First-principles data

| formula | space group | system | theory | result | experiment |
|---|---|---|---|---|---|
| orthorhombic ordered AlP$_{0.25}$As$_{0.5}$Sb$_{0.25}$ | Pmm2 | - | HSE06 | calculated E$_g$^dir 1.457 eV | - |
| orthorhombic Al$_3$PSb$_2$ | Imm2 | ε$_{biax}$ = +4.5% in the (001) plane, all other strains zero | DD-r2SCANH | calculated E$_g$^dir 1.562 eV | - |
| TaTe2H | R3m | - | HSE06+D3 | calculated E$_g$^dir 2.295 eV | - |
| α-zinc pyrovanadate | - | [001] axis strained uniaxially by -1% | r2SCAN0 | calculated E$_g$^dir 5.394 eV; E$_{strain}$ 0.515 meV per atom; uniaxial stress (tension positive) -1.261 GPa | - |
| RbK2LaBr6 | R3 | +0.5% biaxial strain in the (0001) plane | N12-SX | calculated E$_g$^dir 5.873 eV | - |
| monoclinic Y$_2$O$_2$S (yttrium oxide sulfide) | C2/c | in the Bi$_2$O$_2$S lattice | vdW-DF2 | calculated E$_g$^dir 2.125 eV | - |
| tetragonal CaTa$_2$O$_6$ (calcium metatantalate) | P4/mmm | in the SrTa$_2$O$_6$ lattice | DD-RSH-CAM | calculated E$_g$^dir 5.064 eV | - |
| cubic InIrTiSr | F$\bar{4}$3m | - | HSE06 | calculated E$_g$^dir 1.516 eV | - |
| rhombohedral ZnZrF$_6$ (zinc fluorozirconate) | R$\bar{3}$ | uniaxial [0001] strain of +1.6%, laterally clamped | AM05 | calculated E$_g$^dir 6.326 eV | - |
| K2TlInI4 | P2/m | - | PBEsol | calculated E$_g$^dir 2.431 eV | - |
| Cd2HgZnS4 | R3m | +1% uniaxial strain along [1-100] | GW (G0W0 from r2SCAN) | calculated E$_g$^dir 1.463 eV | - |
| trigonal Ba$_3$O$_2$S | P$\bar{3}$m1 | - | HSE06 | calculated E$_g$^dir 3.162 eV | - |
| HfSi5C6 | R3 | +1.5% biaxial strain in the (0001) plane | HSE06 | calculated E$_g$^dir 3.030 eV | - |
| tetragonal barium tungsten oxide | - | - | HSE06 | calculated E$_g$^dir 6.465 eV | - |
| orthorhombic Sc$_2$Se$_3$ (scandium sesquiselenide) | Pnma | - | PBE0 | calculated E$_g$^dir 1.576 eV | Sc2Se3 (Fddd): band gap = 2.13 eV |
| rhombohedral barium titanium oxide | - | - | r2SCAN | calculated E$_g$^dir 3.063 eV | BaTiO3 (tetragonal, P4mm): smallest direct gap = 3.05 eV (single crystal, 298 K, from k^2 extrapolation, optical absorption edge) |